Calculated properties

unsupported (110) nanosheet comprising 7 cationic layers of c-ZrO₂ (Fm-3m), no adsorbates, symmetry imposed
functional: one-shot HSE06 on r2SCAN+rVV10 orbitals and geometries
remark: not checked against measurements; keeps its phase only while its symmetry is held; the k-mesh can miss a band edge
electron affinity from the bulk CBM, averaged over both surfaces: 1.25 eV

hydroxylated monoclinic HfO₂(1̄11) with terminal and bridging OH densities of 2.3 and 2.3 nm⁻² respectively, band of the antisymmetric Hf-O stretch of O bonded to four Hf (mixed with the skeletal bend at Hf bonded to two Cl and three O; skeletal bend at Hf bonded to six O; one mode per cell) at the reacting site before the step (O)2HfCl2* + H2O → (O)2HfCl(OH)* + HCl (earlier: HfCl4 binds at O-H and loses Cl as HCl, then the grafted group loses Cl as HCl to another O-H), A_cell = 1.3 nm²
functional: r2SCAN+rVV10
average length of the stretching bonds: 2.092 Å
Cartesian force constant of the bonded pair projected onto the bond axis: 7.3 eV/Å²

β-Si₃N₄, Ir_Si defect, chemical potentials referenced to the elemental phases
functional: r2SCAN with HSE06 band edges
remark: not checked against measurements
defect formation energy at mid-gap: 7.94 eV
lowest-formation-energy charge state at midgap: 0.00 e

gaseous IrF(CO)3, name: tricarbonylfluoroiridium
functional: ωB97M-V without VV10//ωB97X-D3(BJ)
remark: not checked against measurements
mean electronic polarisability at zero frequency: 12.1 Å^3

methylated amorphous SiO₂ with 2.8 Si-CH₃/nm² and 1.4 OH/nm² (model of SiOCH), reaction C4H12NSi* + H2 → C4H13NSi + H* at a full inhibitor layer of bis(dimethylamino)dimethylsilane (bound by SiMe2(NMe2)2 + H* → SiC4H12N* + C2H7N; 0.7 per nm²), surface cell area 1.45 nm², p = 10 Pa
functional: transition-state theory on HSE06-D3(BJ)//r2SCAN+rVV10
remark: r2SCAN+rVV10 missed its lab check on layers' densities and losses; one patch of a glass that a learned potential made; the slab may have a lower form
log10 of the net rate per site in s⁻¹ at 150 °C, ignoring competing reactions: -28.5
log10 of the net rate per site in s⁻¹ at 250 °C, ignoring competing reactions: -22.6
log10 of the net rate per site in s⁻¹ at 350 °C, ignoring competing reactions: -18.6
log10 of the net rate per site in s⁻¹ at 450 °C, ignoring competing reactions: -15.7

Ti(HF)NF* on N/Ti-terminated TiN(100)
functional: rev-vdW-DF2
remark: some starts fell apart, so it may be short-lived
length of the Ti–N bond in the adsorbed state: 1.77 Å

amorphous In-Ga-Zn oxide (In:Ga:Zn = 5:1:3), Zn atom (bonded to 6 O; 2.58 Å from the defect) at interstitial H (charge +1; as a hydroxyl; nearest metals In at 2.6 Å, Zn at 2.6 Å, In at 2.6 Å, In at 2.6 Å and In at 2.7 Å)
functional: r²SCAN
remark: not checked against measurements; a learned potential made the glass; without the cell's charged background, about 0.2 eV higher per unit of positive charge; with the core hole its sign may differ
initial-state ΔBE(Zn 1s) vs. the Zn mean in the defect-free film: -0.20 eV
initial-state Zn 1s core-level binding energy shift relative to the same atom in the defect-free structure: 0.22 eV

gas-phase reaction ZnMe → Zn + Me
functional: ωB97M(2)//PBE0-D3(BJ)
DH_298 (bond dissociation enthalpy): 72.2 kJ mol⁻¹

a 3-atom Ru cluster on bare tetragonal W2N(001), of the β-Mo2N type, lowest form found, unreacted with the surface
functional: GGA-PBEsol
remark: the same calculation in r2SCAN+rVV10 missed its lab check; rests on an intact structure that is metastable against reacting with the surface; the surface is metastable, as it has a lower form
per-atom dissociation energy of the supported cluster into isolated adatoms: 0.10 eV
E_(N−1) + E1 − EN (adsorbed clusters and isolated adatom): 0.59 eV
formation energy per metal atom (reference: bulk metal): 1.05 eV
mean adsorption energy per atom relative to free atoms (positive = exothermic): 6.72 eV

C at the Σ17(410)[001] STGB in fcc Cu, A = 0.79 nm² per solute
functional: r²SCAN
remark: only its sign was checked against measurements
free-surface minus interface segregation energy per solute atom (Rice-Wang, negative = embrittling), with the most stable site on either fracture surface: -0.05 eV
solute-induced change in work of separation, with the solute at its most stable site on either fracture surface: -0.01 J m-2

the gas-phase dissociative electron attachment e⁻ + Y(SiH3)3 → Y(SiH3)2 + SiH3⁻
functional: ωB97M-V//ωB97X-D3(BJ)
remark: not checked against measurements
0 K thermochemical threshold energy: 1.04 eV

the aqueous cleavage of the Si-N bond of Si(OH)2F-NHSiH3 (a cluster model of silicon nitride) by F⁻, 3 further explicit waters, etchant at 1 mol/L, associative path
functional: LC-ωPBE-D3(BJ)/SMD//B3LYP-D4
remark: this method missed its lab check; ωB97M-V's Si-N barriers are far below those from measured etch rates
Gibbs free energy of activation ΔG‡ at 25 °C for the greatest climb from the reactants or any previously reached minimum: 61.0 kJ mol⁻¹
log10 k (Eyring, per bond, k in s⁻¹, 25 °C, 1 M etchant): 2.1